Task: estimate the r2SCAN+rVV10 result for amorphous Si76Zr15Al9 oxide (remark: a learned potential made the glass; the cells have voids; this method failed its lab check; its conductivities tend to be low).
Answer: Allen–Feldman thermal conductivity κ_AF at T = 600 K 0.943 W m⁻¹ K⁻¹

Q: What does r2SCAN+rVV10 give for SiO0.21N1.19 glass (remark: a learned potential made the glass; this method failed its lab check; its conductivities tend to be low)?
A: The Allen–Feldman thermal conductivity κ_AF at T = 100 K is 0.490 W m⁻¹ K⁻¹, the Allen–Feldman thermal conductivity κ_AF at T = 150 K is 0.809 W m⁻¹ K⁻¹, the Allen–Feldman thermal conductivity κ_AF at T = 200 K is 1.06 W m⁻¹ K⁻¹, the Allen–Feldman thermal conductivity κ_AF at T = 250 K is 1.25 W m⁻¹ K⁻¹, the Allen–Feldman thermal conductivity κ_AF at T = 400 K is 1.59 W m⁻¹ K⁻¹ and the Allen–Feldman thermal conductivity κ_AF at T = 500 K is 1.71 W m⁻¹ K⁻¹.

Task: estimate the r2SCAN+rVV10 result for amorphous Hf67Al22Ti11 oxide (remark: a learned potential made the glass; this method failed its lab check; its conductivities tend to be low).
Answer: Allen–Feldman thermal conductivity κ_AF at T = 100 K 0.384 W m⁻¹ K⁻¹, Allen–Feldman thermal conductivity κ_AF at T = 150 K 0.554 W m⁻¹ K⁻¹, Allen–Feldman thermal conductivity κ_AF at T = 200 K 0.690 W m⁻¹ K⁻¹, Allen–Feldman thermal conductivity κ_AF at T = 250 K 0.793 W m⁻¹ K⁻¹, Allen–Feldman thermal conductivity κ_AF at T = 400 K 0.965 W m⁻¹ K⁻¹ and Allen–Feldman thermal conductivity κ_AF at T = 500 K 1.02 W m⁻¹ K⁻¹

Task: estimate the r2SCAN+rVV10 result for (ZrO2)0.679(Ta2O5)0.191(Nb2O5)0.043(TiO2)0.086 glass (remark: a learned potential made the glass; this method failed its lab check; its conductivities tend to be low).
Answer: Allen–Feldman thermal conductivity κ_AF at T = 600 K 1.06 W m⁻¹ K⁻¹

Task: estimate the r2SCAN+rVV10 result for amorphous Si23As17Te60 (remark: a learned potential made the glass; this method failed its lab check; its conductivities tend to be low).
Answer: Allen–Feldman thermal conductivity κ_AF at T = 600 K 0.118 W m⁻¹ K⁻¹

Q: What does r2SCAN+rVV10 give for Ge46As5Sb19Te30 glass (at.%) (remark: a learned potential made the glass; this method failed its lab check; its conductivities tend to be low)?
A: The Allen–Feldman thermal conductivity κ_AF at T = 100 K is 0.157 W m⁻¹ K⁻¹, the Allen–Feldman thermal conductivity κ_AF at T = 150 K is 0.165 W m⁻¹ K⁻¹, the Allen–Feldman thermal conductivity κ_AF at T = 200 K is 0.169 W m⁻¹ K⁻¹, the Allen–Feldman thermal conductivity κ_AF at T = 250 K is 0.170 W m⁻¹ K⁻¹, the Allen–Feldman thermal conductivity κ_AF at T = 400 K is 0.172 W m⁻¹ K⁻¹ and the Allen–Feldman thermal conductivity κ_AF at T = 500 K is 0.173 W m⁻¹ K⁻¹.

Q: What does r2SCAN+rVV10 give for ZrO0.9N0.73 glass (remark: a learned potential made the glass; this method failed its lab check; its conductivities tend to be low)?
A: The Allen–Feldman thermal conductivity κ_AF at T = 600 K is 1.20 W m⁻¹ K⁻¹.

Task: estimate the r2SCAN+rVV10 result for amorphous Sc29Ti27Zr25La19 oxide (remark: a learned potential made the glass; this method failed its lab check; its conductivities tend to be low).
Answer: Allen–Feldman thermal conductivity κ_AF at T = 100 K 0.446 W m⁻¹ K⁻¹, Allen–Feldman thermal conductivity κ_AF at T = 150 K 0.646 W m⁻¹ K⁻¹, Allen–Feldman thermal conductivity κ_AF at T = 200 K 0.790 W m⁻¹ K⁻¹, Allen–Feldman thermal conductivity κ_AF at T = 250 K 0.892 W m⁻¹ K⁻¹, Allen–Feldman thermal conductivity κ_AF at T = 400 K 1.05 W m⁻¹ K⁻¹ and Allen–Feldman thermal conductivity κ_AF at T = 500 K 1.10 W m⁻¹ K⁻¹

Task: estimate the r2SCAN+rVV10 result for (SiO2)0.543(TiO2)0.272(La2O3)0.087(SrO)0.098 glass (remark: a learned potential made the glass; this method failed its lab check; its conductivities tend to be low).
Answer: Allen–Feldman thermal conductivity κ_AF at T = 600 K 0.866 W m⁻¹ K⁻¹

Q: What does r2SCAN+rVV10 give for (SnO2)0.626(SiO2)0.257(In2O3)0.117 glass (remark: a learned potential made the glass; this method failed its lab check; its conductivities tend to be low)?
A: The Allen–Feldman thermal conductivity κ_AF at T = 600 K is 0.781 W m⁻¹ K⁻¹.

Task: estimate the r2SCAN+rVV10 result for Ge25As14Sb17Se44 glass (at.%) (remark: a learned potential made the glass; this method failed its lab check; its conductivities tend to be low).
Answer: Allen–Feldman thermal conductivity κ_AF at T = 100 K 0.154 W m⁻¹ K⁻¹, Allen–Feldman thermal conductivity κ_AF at T = 150 K 0.163 W m⁻¹ K⁻¹, Allen–Feldman thermal conductivity κ_AF at T = 200 K 0.167 W m⁻¹ K⁻¹, Allen–Feldman thermal conductivity κ_AF at T = 250 K 0.169 W m⁻¹ K⁻¹, Allen–Feldman thermal conductivity κ_AF at T = 400 K 0.171 W m⁻¹ K⁻¹ and Allen–Feldman thermal conductivity κ_AF at T = 500 K 0.172 W m⁻¹ K⁻¹

Q: What does r2SCAN+rVV10 give for amorphous Zn67Ge28Al5 oxide (remark: a learned potential made the glass; this method failed its lab check; its conductivities tend to be low)?
A: The Allen–Feldman thermal conductivity κ_AF at T = 100 K is 0.436 W m⁻¹ K⁻¹, the Allen–Feldman thermal conductivity κ_AF at T = 150 K is 0.558 W m⁻¹ K⁻¹, the Allen–Feldman thermal conductivity κ_AF at T = 200 K is 0.637 W m⁻¹ K⁻¹, the Allen–Feldman thermal conductivity κ_AF at T = 250 K is 0.690 W m⁻¹ K⁻¹, the Allen–Feldman thermal conductivity κ_AF at T = 400 K is 0.773 W m⁻¹ K⁻¹ and the Allen–Feldman thermal conductivity κ_AF at T = 500 K is 0.799 W m⁻¹ K⁻¹.

Task: estimate the r2SCAN+rVV10 result for (SiO2)0.489(Nb2O5)0.237(Ta2O5)0.201(PbO)0.072 glass (remark: a learned potential made the glass; this method failed its lab check; its conductivities tend to be low).
Answer: Allen–Feldman thermal conductivity κ_AF at T = 100 K 0.335 W m⁻¹ K⁻¹, Allen–Feldman thermal conductivity κ_AF at T = 150 K 0.445 W m⁻¹ K⁻¹, Allen–Feldman thermal conductivity κ_AF at T = 200 K 0.522 W m⁻¹ K⁻¹, Allen–Feldman thermal conductivity κ_AF at T = 250 K 0.579 W m⁻¹ K⁻¹, Allen–Feldman thermal conductivity κ_AF at T = 400 K 0.684 W m⁻¹ K⁻¹ and Allen–Feldman thermal conductivity κ_AF at T = 500 K 0.722 W m⁻¹ K⁻¹

Task: estimate the r2SCAN+rVV10 result for HfO2–ZrO2–TiO2 glass (56 mol% HfO2, 39 mol% ZrO2, 5 mol% TiO2) (remark: a learned potential made the glass; this method failed its lab check; its conductivities tend to be low).
Answer: Allen–Feldman thermal conductivity κ_AF at T = 600 K 1.05 W m⁻¹ K⁻¹

Q: What does r2SCAN+rVV10 give for (In2O3)0.333(GeO2)0.4(SiO2)0.267 glass (remark: a learned potential made the glass; this method failed its lab check; its conductivities tend to be low)?
A: The Allen–Feldman thermal conductivity κ_AF at T = 100 K is 0.379 W m⁻¹ K⁻¹, the Allen–Feldman thermal conductivity κ_AF at T = 150 K is 0.485 W m⁻¹ K⁻¹, the Allen–Feldman thermal conductivity κ_AF at T = 200 K is 0.553 W m⁻¹ K⁻¹, the Allen–Feldman thermal conductivity κ_AF at T = 250 K is 0.599 W m⁻¹ K⁻¹, the Allen–Feldman thermal conductivity κ_AF at T = 400 K is 0.673 W m⁻¹ K⁻¹ and the Allen–Feldman thermal conductivity κ_AF at T = 500 K is 0.697 W m⁻¹ K⁻¹.

Task: estimate the r2SCAN+rVV10 result for Al0.54La0.46O1.39N0.07 glass (remark: a learned potential made the glass; this method failed its lab check; its conductivities tend to be low).
Answer: Allen–Feldman thermal conductivity κ_AF at T = 600 K 0.891 W m⁻¹ K⁻¹

Q: What does r2SCAN+rVV10 give for SnO2–Ga2O3–In2O3 glass (78.8 mol% SnO2, 17.6 mol% Ga2O3, 3.6 mol% In2O3) (remark: a learned potential made the glass; this method failed its lab check; its conductivities tend to be low)?
A: The Allen–Feldman thermal conductivity κ_AF at T = 100 K is 0.459 W m⁻¹ K⁻¹, the Allen–Feldman thermal conductivity κ_AF at T = 150 K is 0.621 W m⁻¹ K⁻¹, the Allen–Feldman thermal conductivity κ_AF at T = 200 K is 0.733 W m⁻¹ K⁻¹, the Allen–Feldman thermal conductivity κ_AF at T = 250 K is 0.811 W m⁻¹ K⁻¹, the Allen–Feldman thermal conductivity κ_AF at T = 400 K is 0.935 W m⁻¹ K⁻¹ and the Allen–Feldman thermal conductivity κ_AF at T = 500 K is 0.973 W m⁻¹ K⁻¹.

Task: estimate the r2SCAN+rVV10 result for Ga17Sb27Te50Se6 glass (at.%) (remark: a learned potential made the glass; this method failed its lab check; its conductivities tend to be low).
Answer: Allen–Feldman thermal conductivity κ_AF at T = 100 K 0.139 W m⁻¹ K⁻¹, Allen–Feldman thermal conductivity κ_AF at T = 150 K 0.145 W m⁻¹ K⁻¹, Allen–Feldman thermal conductivity κ_AF at T = 200 K 0.147 W m⁻¹ K⁻¹, Allen–Feldman thermal conductivity κ_AF at T = 250 K 0.148 W m⁻¹ K⁻¹, Allen–Feldman thermal conductivity κ_AF at T = 400 K 0.149 W m⁻¹ K⁻¹ and Allen–Feldman thermal conductivity κ_AF at T = 500 K 0.149 W m⁻¹ K⁻¹

Q: What does r2SCAN+rVV10 give for Si49Se51 glass (at.%) (remark: a learned potential made the glass; this method failed its lab check; its conductivities tend to be low)?
A: The Allen–Feldman thermal conductivity κ_AF at T = 100 K is 0.153 W m⁻¹ K⁻¹, the Allen–Feldman thermal conductivity κ_AF at T = 150 K is 0.174 W m⁻¹ K⁻¹, the Allen–Feldman thermal conductivity κ_AF at T = 200 K is 0.186 W m⁻¹ K⁻¹, the Allen–Feldman thermal conductivity κ_AF at T = 250 K is 0.193 W m⁻¹ K⁻¹, the Allen–Feldman thermal conductivity κ_AF at T = 400 K is 0.203 W m⁻¹ K⁻¹ and the Allen–Feldman thermal conductivity κ_AF at T = 500 K is 0.206 W m⁻¹ K⁻¹.

Task: estimate the r2SCAN+rVV10 result for (SnO2)0.494(Ga2O3)0.169(In2O3)0.13(ZnO)0.208 glass (remark: a learned potential made the glass; this method failed its lab check; its conductivities tend to be low).
Answer: Allen–Feldman thermal conductivity κ_AF at T = 100 K 0.445 W m⁻¹ K⁻¹, Allen–Feldman thermal conductivity κ_AF at T = 150 K 0.594 W m⁻¹ K⁻¹, Allen–Feldman thermal conductivity κ_AF at T = 200 K 0.697 W m⁻¹ K⁻¹, Allen–Feldman thermal conductivity κ_AF at T = 250 K 0.768 W m⁻¹ K⁻¹, Allen–Feldman thermal conductivity κ_AF at T = 400 K 0.879 W m⁻¹ K⁻¹ and Allen–Feldman thermal conductivity κ_AF at T = 500 K 0.912 W m⁻¹ K⁻¹

Task: estimate the r2SCAN+rVV10 result for Ge22Si20Sb28Te30 glass (at.%) (remark: a learned potential made the glass; this method failed its lab check; its conductivities tend to be low).
Answer: Allen–Feldman thermal conductivity κ_AF at T = 100 K 0.143 W m⁻¹ K⁻¹, Allen–Feldman thermal conductivity κ_AF at T = 150 K 0.151 W m⁻¹ K⁻¹, Allen–Feldman thermal conductivity κ_AF at T = 200 K 0.154 W m⁻¹ K⁻¹, Allen–Feldman thermal conductivity κ_AF at T = 250 K 0.155 W m⁻¹ K⁻¹, Allen–Feldman thermal conductivity κ_AF at T = 400 K 0.157 W m⁻¹ K⁻¹ and Allen–Feldman thermal conductivity κ_AF at T = 500 K 0.157 W m⁻¹ K⁻¹

Q: What does r2SCAN+rVV10 give for S75As25 glass (remark: a learned potential made the glass; this method failed its lab check; its conductivities tend to be low)?
A: The Allen–Feldman thermal conductivity κ_AF at T = 600 K is 0.156 W m⁻¹ K⁻¹.

Q: What does r2SCAN+rVV10 give for Ga28Ge8Si20Se44 glass (at.%) (remark: a learned potential made the glass; this method failed its lab check; its conductivities tend to be low)?
A: The Allen–Feldman thermal conductivity κ_AF at T = 100 K is 0.208 W m⁻¹ K⁻¹, the Allen–Feldman thermal conductivity κ_AF at T = 150 K is 0.228 W m⁻¹ K⁻¹, the Allen–Feldman thermal conductivity κ_AF at T = 200 K is 0.237 W m⁻¹ K⁻¹, the Allen–Feldman thermal conductivity κ_AF at T = 250 K is 0.242 W m⁻¹ K⁻¹, the Allen–Feldman thermal conductivity κ_AF at T = 400 K is 0.247 W m⁻¹ K⁻¹ and the Allen–Feldman thermal conductivity κ_AF at T = 500 K is 0.249 W m⁻¹ K⁻¹.

Q: What does r2SCAN+rVV10 give for Ge18Te12Se70 glass (at.%) (remark: a learned potential made the glass; this method failed its lab check; its conductivities tend to be low)?
A: The Allen–Feldman thermal conductivity κ_AF at T = 100 K is 0.115 W m⁻¹ K⁻¹, the Allen–Feldman thermal conductivity κ_AF at T = 150 K is 0.121 W m⁻¹ K⁻¹, the Allen–Feldman thermal conductivity κ_AF at T = 200 K is 0.124 W m⁻¹ K⁻¹, the Allen–Feldman thermal conductivity κ_AF at T = 250 K is 0.125 W m⁻¹ K⁻¹, the Allen–Feldman thermal conductivity κ_AF at T = 400 K is 0.127 W m⁻¹ K⁻¹ and the Allen–Feldman thermal conductivity κ_AF at T = 500 K is 0.127 W m⁻¹ K⁻¹.